Computed values

Within PBEsol, TiRu6Si5 (Cmmm) (+1% [010] uniaxial strain) is found to have an average DOS within approximately ±0.4 eV of the Fermi level of 0.203 states/eV per atom, an E_strain of 1.149 meV per atom and a uniaxial tensile stress (negative in compression) of 2.893 GPa. Within r2SCAN, SrCu2O2 (I41/amd) (+2% biaxial strain parallel to (100), zero out-of-plane strain) is found to have a harmonic average of the effective mass of holes over crystal directions of 0.866 mₑ, an E_strain of 7.404 meV per atom and a ⟨σ_∥⟩ (tension positive) of 4.131 GPa.